Calculated properties

crystal	system	theory	remark	cation–anion polar displacement along the film normal in cation plane 2 [Å]	cation–anion polar displacement along the film normal in cation plane 3 [Å]	cation–anion polar displacement along the film normal in cation plane 4 [Å]	cation–anion polar displacement along the film normal in cation plane 5 [Å]	cation–anion polar displacement along the film normal in cation plane 6 [Å]	cation–anion polar displacement along the film normal in cation plane 7 [Å]
Mo/o-Hf0.5Zr0.5O2/Mo stack in short circuit ((001)-oriented Pca2_1 film, (110)-oriented metal)	8 cation planes thick, ordered alloy, bcc Mo strained to fit the film, abrupt single-domain model, polarization counted from cubic fluorite, polarized from bottom to top, with one added H atom between cation planes 7 and 8 from the bottom, one per 79 Å², neutral cell, planes counted from the interface that the polarization points away from	r2SCAN+rVV10	not checked against measurements	0.29	0.30	0.30	0.31	0.31	0.25
(001)-oriented polar orthorhombic ZrO2 (space group Pca2_1) between short-circuited titanium-terminated TiN(111) electrodes	8 cation planes thick, rock-salt TiN strained to fit the film, abrupt single-domain model, polarization counted from cubic fluorite, with 1/2 N added for each outermost cation at its top interface, polarized toward the top interface, planes counted from the interface that the polarization points away from	r2SCAN+rVV10	not checked against measurements	0.24	0.26	0.26	0.26	0.26	0.18